Simulation summary

HSE06+D3 gives CdAs2 in Pna21 a net magnetic moment of 0.00 μB per atom.